{"compound": "TiPt2CuAl2", "space_group": "P2/m", "system": "(110) surface, 3.8 Å film", "method": "PET-OMat-S (machine-learned potential)", "surface energy per unit area [J m⁻²]": 1.06}